Simulation summary

crystal & symmetry & system & method & remark & result \\
\hline
Pb$_2$TeBr$_2$ & R-3m, rhombohedral & using the Pb$_2$TeI$_2$ cell parameters & rVV10 & without LO-TO splitting & highest zone-center phonon 116 cm-1 \\
AlGa$_2$P$_2$N & Cm, monoclinic & - & HSE06 & - & calculated band gap 1.29 eV \\
Mo$_2$W$_3$Ta & Cmm2, orthorhombic & - & GGA-PBEsol & - & volume 15.8 Å³/atom \\
AlIn$_4$As$_5$ & Imm2, orthorhombic & - & r²SCAN & - & electron effective mass 0.04 m_e \\
3R-WS$_2$ & - & -1.2% axial strain in the [1-100] direction & r2SCAN+D3(BJ) & - & energy relative to the unstrained cell 2.043 meV/atom; uniaxial stress, positive in tension -2.981 GPa \\
TaBS & R-3m & - & HSEsol & - & density of states within about 0.2 eV of the Fermi level 0.141 states/eV per atom \\
Co2CuAl & Fm-3m & - & HSE06 & doubtful; without LO-TO splitting & highest zone-center phonon 292 cm-1 \\
AgPdO$_2$ & Pmmm, orthorhombic & +2% equibiaxial strain in (001) & LDA & - & density of states within about 0.2 eV of the Fermi level 0.409 states/eV per atom; mean Fermi velocity 3.352 10⁵ m/s \\